Calculated properties

Ta2WS5Te [Cm, monoclinic] by rVV10 → cell volume per atom 21.1 Å^3/atom